Computed values

According to DFT (LDA), I on the Te site (3-fold site) in GeBi<sub>2</sub>Te<sub>4</sub> (R-3m) (substitution level 1/16) (remark: doubtful: it includes the strain energy of another functional's geometry) has a substitutional energy of -0.14 eV.
According to PBE+D3(BJ), Br substituting for Se (site 7 of 7) in Nb2W2SSe7 (Pm) (1 in 14) has a substitutional energy of -0.70 eV.
At the DFT (r2SCAN) level, Ca on the Sr site in intermetallic SrGa<sub>2</sub> (P6/mmm) (substitution level 1/8) shows a substitutional energy of 0.14 eV.
According to DFT (r2SCAN), Sc on the Y site in AlB2-type YB<sub>2</sub> (substitution level 1/8) has a substitutional energy of -0.48 eV.
At the PBE+D3(BJ) level, Zn on the In site in ordered In<sub>0.5</sub>Ga<sub>0.5</sub>Se (P-6m2) (substitution level 1/8) shows a substitutional energy of 0.55 eV.
At the MACE-MPA-0+D3(BJ) (machine-learned potential) level, N on the S site (site 1 of 2) in 4H-SnS<sub>2</sub> (P6<sub>3</sub>mc) (substitution level 1/16) shows a substitutional energy of 2.72 eV.
At the PBE+D3(BJ) level, P substituting for S in 1T-VS2 (P-3m1) (1 in 18) shows a substitutional energy of 1.29 eV.
At the DFT (LDA) level, Co substituting for Cu in CuS2 (Pa-3) (1 in 8) (remark: doubtful: it includes the strain energy of another functional's geometry) shows a substitutional energy of -1.32 eV.
According to DFT (LDA), F substituting for N (next to 3 Hf and 3 Zr) in HfZrTiN3 (P3m1) (1 in 12) (remark: doubtful: it includes the strain energy of another functional's geometry) has a substitutional energy of 1.13 eV.
At the DFT-PBEsol level, As substituting for Si (next to 2 Al, 2 Si and 8 Ti) in Ti4AlSi3 (I4/mmm) (1 in 12) shows a substitutional energy of 0.36 eV.
According to DFT-PBE, Si substituting for Al (site 2 of 5) in NbWAl10 (P312) (1 in 30) has a substitutional energy of 0.17 eV.
According to DFT-PBE, In on the Mo site in a sheet of MoS<sub>2</sub> (molybdenum sulfide) (substitution level 1/12) (remark: doubtful: it includes the strain energy of another functional's geometry) has a substitutional energy of 5.22 eV.
At the DFT-PBEsol level, Au substituting for Cd in CdS (R3m) (under -0.75% of biaxial strain in the (111) plane, 1 in 16) shows a substitutional energy of 2.34 eV.
At the vdW-DF level, W on the Mo site in WC-type MoC (substitution level 1/18) (remark: doubtful: it includes the strain energy of another functional's geometry) shows a substitutional energy of -0.02 eV.
At the DFT-PBE level, Sc substituting for Al (site 3 of 6) in Al3N2P (P3m1) (1 in 18) shows a substitutional energy of -1.28 eV.
According to SevenNet-0 (machine-learned potential), O on the N site (next to 2 In and 4 Sc) in ordered Sc<sub>0.8</sub>In<sub>0.2</sub>N (C2/m) (substitution level 1/15) has a substitutional energy of -2.70 eV.